{"compound": "Co4Ag3Al intermetallic", "space_group": "Cm", "method": "DFT (PBEsol)", "R(589 nm) [%]": 65.53, "optical constant n at 589 nm": 2.517, "extinction coefficient κ (λ = 589 nm)": 4.104, "optical constant n at 193 nm": 1.215, "extinction coefficient κ (λ = 193 nm)": 1.786}